Simulation summary

Formula	Symmetry	Case	Theory	Remark	Result
hexagonal boron nitride	-	nitrogen on the boron site complexed with magnesium at the boron position, at the measured lattice, charge +2, spin 1/2, about C1 symmetry, nucleus: Mg with 4 N at 1.94 to 2.11 Å, part of the defect, 1.97 Å from the atom with the most spin	PBEsol on HSE06 geometries	-	e²qQ/h for ²⁵Mg -12.7 MHz; atomic spin population (Voronoi partitioning) 0.004 electrons
pristine IrO2(110) surface	-	etch step *OH + *OH → *O + H2O(g) (H2O forming from OH and a neighbouring OH; once the site has reacted with 2 HBr), surface area of 1.20 nm² per cell	RPBE//r2SCAN+rVV10	not checked against measurements; its electronic state is in doubt; other bonds change too; the initial surface may have a lower form	ΔE_rxn (separated products, best site found) 1.79 eV
Nb	Im-3m	Zn migration by the interstitial mechanism	PBEsol on r2SCAN geometries	the same calculation in r2SCAN missed its lab check	maximum saddle-point energy along the path, referenced to the guest atom on a substitutional site 3.29 eV
bimolecular gas-phase exchange PtF6 + Al(CH3)2Cl → PtClF5 + Al(CH3)2F	-	-	ωB97M-V//ωB97X-D3(BJ)	not checked against measurements; strong spin-orbit coupling is left out	H(products) − H(reactants) at 298 K -102.1 kJ mol⁻¹; Gibbs free energy of the products relative to the reactants at 100 °C and 1 bar -109.5 kJ mol⁻¹; Gibbs free energy of the products relative to the reactants at 200 °C and 1 bar -111.5 kJ mol⁻¹; Gibbs free energy of the products relative to the reactants at 300 °C and 1 bar -113.5 kJ mol⁻¹; Gibbs free energy of the products relative to the reactants at 400 °C and 1 bar -115.5 kJ mol⁻¹
Al3Hf	I4/mmm, tetragonal	free-standing 0.81 nm thick (101) film, D0₂₂ structure, 9 atomic layers, Al-terminated on both faces with the cut 0.90 Å above the next Al layer	RPBE on rescaled r2SCAN geometries	not checked against measurements; partly reconstructed from the ideal cut	excess energy with respect to bulk at 0 K with metallic aluminum as the reference for surplus atoms 0.356 eV/atom; excess energy per unit nominal surface area at 0 K with metallic aluminum as the reference for surplus atoms 1.32 J m⁻²
acetylacetone (enol) adsorbed on bare Si(111), with adatoms and rest atoms (2×2)	-	intact molecule, surface coverage 0.65 nm^-2	rev-vdW-DF2//r2SCAN+rVV10	the same calculation in r2SCAN+rVV10 missed its lab check; at best metastable, as a reacted form is lower in r2SCAN+rVV10	adsorption energy, negative when adsorption is favourable -1.75 eV
hydroxylated (0001) surface of hexagonal La2O3 with 10.0 OH groups per square nanometer	-	band of the La-O stretch of O bonded to Hf and three La (mixed with the La-O stretch of OH bonded to three La; the lower in wavenumber of 2 such; one mode per cell) at the reacting site after the step O-H* + O-HfCl3* → (O)2HfCl2* + HCl (earlier: HfCl4 binds at O-H and loses Cl as HCl), in-plane cell area of 1.2 nm²	r2SCAN+rVV10	one of several forms of this termination; the product may have lower forms	⟨d⟩ of the stretching bonds 2.573 Å; longitudinal interatomic force constant (Cartesian IFC) of the bond 0.8 eV/Å²
o-hafnium dioxide	Pca2_1, orthorhombic	tantalum at the hafnium position complexed with lanthanum at the hafnium position, charge -3, spin 1/2, about C1 symmetry, nucleus: Ta with 6 O at 2.00 to 2.39 Å and 1 Hf at 2.93 Å, part of the defect and with the most spin	HSE06	transition-metal guests' couplings missed their lab check; much of the isotropic part may be the PAW potential's error; the PAW potential made test molecules' isotropic parts too large; the electron may be partly the host's own; the orbital term is left out, and may be large; the isotropic part lacks core polarization; in a test radical the isotropic part was over 25% off the all-electron value	¹⁸¹Ta isotropic hyperfine constant a -205 MHz
wurtzite zinc monoxide	P6_3mc, hexagonal	technetium at the zinc position, charge +1, spin 2, about Cs symmetry, nucleus: Tc with 5 O at 2.05 to 2.19 Å, part of the defect and with the most spin	HSE06	not checked against measurements	eQV_zz/h for the technetium-99 nucleus -24.3 MHz; EFG asymmetry (Vxx − Vyy)/Vzz 0.45
tetragonal lead titanium oxide	-	vanadium at the titanium position	r²SCAN	-	nearest-neighbour V–O distance, charge state 0 1.68 Å; magnitude of the V displacement from its lattice site for defect charge 0 0.03 Å
hexagonal gallium mononitride	-	interstitial lithium atom complexed with cadmium at the gallium position, charge 0, atom: Cd with 4 N at 2.13 to 2.25 Å and 1 Li at 2.40 Å, part of the defect	r²SCAN	-	ground-state q_Bader(Cd) 0.95 e
(0001)-oriented β-Si3N4 with 6.0 NH2 and 6.0 NH surface species per nm²	-	band of the antisymmetric Si-N stretch of N bonded to Hf and three Si (mixed with the skeletal bend at Si bonded to four N; the higher in wavenumber of 2 such; 4 modes per cell) at the reacting site after the step N-Hf(NH2)(NMe2)2* + NH3 → N-Hf(NH2)2(NMe2)* + HNMe2 (earlier: Hf(NMe2)4 binds at N-H and loses NMe2 as HNMe2, then NH3 replaces the grafted group's NMe2 with NH2, releasing HNMe2), in-plane cell area of 1.5 nm²	r2SCAN+rVV10	not checked against measurements; the product may have lower forms	out-of-plane IR intensity per cell 170 km/mol
gaseous TeH(NCO)	-	name: hydrido(isocyanato)tellurium	binary-encounter-Bethe (BEB) theory on G0W0 levels//ωB97X-D3(BJ)	not checked against measurements	k_ion (Maxwellian electrons, kBT = 2 eV) 4.3e-16 m³/s; k_ion (Maxwellian electrons, kBT = 3 eV) 2.8e-15 m³/s; k_ion (Maxwellian electrons, kBT = 5 eV) 1.6e-14 m³/s; k_ion (Maxwellian electrons, kBT = 10 eV) 7.5e-14 m³/s
initial intermediate in the rupture of the Si-N bond of Si(NH2)2(OH)-NHSiH3, a molecular model of silicon nitride, by the HF2⁻ anion in water	-	2 further explicit waters, etchant at 1 mol/L, associative path; at this point: adduct	ωB97M-V/SMD//B3LYP-D4	-	Wiberg bond index (WBI) for the Si-N bond to the departing group 0.75; IAO-derived charge of the silicon center 1.81 e; leaving-nitrogen IAO charge -1.19 e; Si-F WBO (newly formed bond) 0.47
Ta4N5	I4/m	Cd migration by the interstitial mechanism	PBEsol on r2SCAN geometries	not checked against measurements; a lower path may be missing	activation energy for migration in the [001] direction 4.37 eV; upper bound on the 3D migration barrier 5.41 eV; dissolution energy of Cd at the rate-limiting saddle point (reference: bulk cadmium) 8.69 eV
bond-breaking step Ir(CH2CHCH2)3* → Ir(CH2CHCH2)2(CH2CCH2)* + hydrogen adatom on iridium (211) with a preadsorbed NH density of 7.7 nm⁻²	-	in-plane cell area 1.82 nm²	harmonic transition-state theory on rev-vdW-DF2	this method missed its lab check on clean surfaces' barriers; may be too fast, as any rise to the separated fragments isn't counted	decadic logarithm of the forward rate coefficient in s⁻¹ at 200 °C 6.6; decadic logarithm of the forward rate coefficient in s⁻¹ at 300 °C 7.6; decadic logarithm of the forward rate coefficient in s⁻¹ at 400 °C 8.4; log10 of the reactive sticking probability at 300 °C, assuming no blocking by the layer 0.0
the gas-phase dissociative ionization e⁻ + HfCl4(C2H4) → HfCl4⁺ + C2H4 + 2 e⁻	-	-	CCSD(T)//ωB97X-D3(BJ)	not checked against measurements	thermochemical onset at 0 K 11.68 eV
amorphous oxide with a metal composition of In:Ga:Zn = 5:1:3	-	In atom (bonded to 6 O; 3.48 Å from the defect) at an O vacancy with one H 3.8 Å away (charge -1; as H on metal; the missing O was bonded to 1 Ga and 2 Zn; the metals nearest to the vacant site are In at 1.6 Å, In at 1.8 Å, Zn at 1.9 Å, Zn at 3.5 Å and In at 3.6 Å)	r²SCAN	such values missed their lab check, which had only other elements; a learned potential made the glass; it may ionize in a larger cell; metals trap two of the electrons, and in HSE06 such forms are almost never as stable as charge +1	nuclear quadrupole interaction constant C_Q(¹¹⁵In) 263 MHz; electric-field-gradient (EFG) asymmetry η 0.54
first transition state in the aqueous cleavage of the Si-O bond of Si(CH3)(OH)2-OSiH3 (a cluster model of a low-k organosilicate) by F⁻	-	2 further explicit waters, etchant at 1 mol/L, associative path; at this point: Si-F forms	ωB97M-V/SMD//B3LYP-D4	-	Wiberg bond index (WBI) for the Si-O bond to the departing group 0.63; IAO-derived charge of the silicon center 1.81 e; leaving-oxygen IAO charge -1.04 e; Wiberg bond order of the Si–F bond being formed 0.21
amorphous InGaO_x (In/Ga = 1/1)	-	O atom (bonded to 1 In and 2 Ga; 2.70 Å from the defect) at an O vacancy holding one H (charge -1; as H on metal; the missing O was bonded to 1 In and 2 Ga; nearest metals Ga at 2.0 Å, Ga at 2.2 Å, In at 2.3 Å, In at 2.8 Å and In at 3.5 Å)	LAK on r2SCAN geometries	such values missed their lab check; a learned potential made the glass; metals trap two of the electrons, and in HSE06 such forms are almost never as stable as charge +1; includes a lasting rearrangement of the glass	¹⁷O quadrupolar coupling constant C_Q 5.38 MHz
aqueous reaction of water with the MoO3 model cluster MoO2(OH)-OMoO2OH that breaks the Mo–O bond	-	hydrolysis in pure water, 2 additional explicit water molecules	ωB97M-V/C-PCM//B3LYP-D4	this method missed its lab check; includes the metal's uptake of water; the metal may hold too few waters; forms with a further bridge, which can be much lower, were left out	ΔG of the reactant complex vs. separated reactants (25 °C) -27.4 kJ mol⁻¹; transition-state Gibbs energy with respect to the separated reactants (Mo–O scission, 25 °C) 9.0 kJ mol⁻¹; relative free energy of the product complex (PC) at 25 °C, with the sum of the isolated reactants set to zero 12.1 kJ mol⁻¹
zinc blende cadmium(II) telluride	F-43m, cubic	germanium at the cadmium position, total magnetic moment 0 μB for q = +2 and 1 μB for q = +1	r²SCAN	this method missed its lab check	transition level ε(+2/+1) measured from the VBM 0.23 eV; transition level ε(+2/+1) measured down from the CBM 0.94 eV
bixbyite In2O3	Ia-3	Al on In's site next to Al on In's site, charge +1, spin 1/2, on the In site with 6 O at a mean 2.18 Å and the In site with 6 O at a mean 2.19 Å, about C1 symmetry, nucleus: O with 1 Al at 1.88 Å and 2 In at 2.32 to 2.34 Å, with the most spin	HSE06	-	isotropic ¹⁷O HFCC -40.8 MHz; A_dip(¹⁷O) (A∥ = A_iso + 2A_dip) -111 MHz; CQ(¹⁷O) -12.3 MHz; EFG asymmetry (Vxx − Vyy)/Vzz 0.26; atomic spin population (Voronoi partitioning) 0.720 electrons; net s-electron spin within the atom's projector augmented-wave sphere 0.010 electrons
diffusion of the Si vacancy along the coincidence interface of tetragonal WSi2(110) with N-terminated TiN(111)	-	4:9 surface unit cells, twist angle 0.2°, in-plane strain in TiN of 1.2% and 0.4%	RPBE	the same calculation in r2SCAN missed its lab check; an idealized interface	migration barrier in the easiest direction minus the bulk's, plus the segregation energy -0.26 eV
aqueous reduction reaction [WO2F4]²⁻ + e⁻ ⟶ [WO2F4]³⁻	-	-	LC-ωPBE-D3(BJ)/SMD//B3LYP-D4 with no outer waters and a literature proton hydration energy	the same calculation in ωB97M-V/SMD missed its lab check; the method's mean absolute error on like measurements is 0.44 V	standard reduction potential vs. SHE -2.01 V
SiGe (space group F-43m) doped with Mg to 1.5×10²¹ cm⁻³ (6.25% substitution of Ge)	-	ordered alloy phase, periodic dopants in the neutral charge state, undoped r2SCAN lattice vectors, spin-orbit effects omitted	HSE06 on r2SCAN geometries	not checked against measurements; its carriers are neither clearly free nor bound	L-valley offset from the conduction band edge in the undoped material 0.426 eV
lead zirconate titanate 50/50 (Pb2ZrTiO6)	R3m, rhombohedral	interstitial silver atom	DD-RSH-CAM	a lower state may be missing; this method missed its lab check on levels	ZPL energy for electron capture by the +2 charge state 3.15 eV; Franck–Condon shift for electron capture at charge +2 1.14 eV; mean phonon energy ħω for electron capture at q = +2 61 meV; lower bound to the Huang-Rhys S factor for electron capture at a centre in charge state +2 18.5; classical nonradiative multiphonon (NMP) barrier for electron capture in charge state +2 0.89 eV; luminescence peak if a centre of charge +2 captures an electron radiatively 2.01 eV
amorphous oxide with a metal composition of In:Ga:Zn = 2:1:1	-	O atom (neighbours Ga at 1.82 Å (which has 4 O), In at 2.25 Å (6 O), In at 2.31 Å (6 O), In at 2.39 Å (6 O); 2.19 Å from the defect) at an O vacancy (charge +2; the missing O was bonded to 2 In and 1 Ga; nearest metals In at 2.0 Å, In at 2.3 Å, Ga at 2.5 Å, In at 3.1 Å and In at 3.4 Å)	LAK ΔSCF on r2SCAN geometries	not checked against measurements; a learned potential made the glass; includes a lasting rearrangement of the glass; without the cell's charged background, about 0.2 eV higher per unit of positive charge	O 1s core-level shift (CLS) from the mean O binding energy in the pristine film 0.70 eV
Ru(tmm)(CO)3 adsorbed on Al-terminated RuAl(100) precovered with 5.0 C2H5 per nm²	-	1.61 nm² cell, tmm: trimethylenemethane	RPBE//rev-vdW-DF2	the same calculation in rev-vdW-DF2 missed its lab check on clean surfaces	surface binding energy of the adsorbate, Eb (negative if bound) 0.20 eV
ordered Hf0.5Zr0.5O2	Pc, monoclinic	tungsten at the hafnium position complexed with nitrogen at the oxygen position, polar orthorhombic phase, Hf and Zr in alternate (001) planes, charge -1, spin 1, on the O site with 2 Hf and 2 Zr at a mean 2.19 Å, about C1 symmetry, nucleus: Zr with 6 O at 2.11 to 2.33 Å and 1 N at 2.18 Å, 3.35 Å from the atom with the most spin	PBEsol on HSE06 geometries	not checked against measurements	CQ(⁹¹Zr) 28.6 MHz
HF etching step in water breaking the Si-O bond of SiF-O at a corner of the otherwise H-capped prism Si6O9, on the edge between its two triangles, a cluster model of SiO2	-	3 additional explicit water molecules, 1 M etchant, associative mechanism	LC-ωPBE-D3(BJ)/SMD//B3LYP-D4	this method missed its lab check; in ωB97M-V/SMD it lies below a neighboring minimum, so is no barrier from that side	free energy of the H-transfer transition state TS3 relative to the isolated reactants at 25 °C 45.8 kJ mol⁻¹
m-zirconium oxide	-	oxygen self-interstitial complexed with silicon at the zirconium position, charge +1, at a 3-fold site of O, C1 symmetry, local vibrational mode: the only one, mainly a stretch of O-O	PBEsol at r2SCAN's lattice	its lab check passed, but had no case like this	harmonic vibrational frequency 1040 cm⁻¹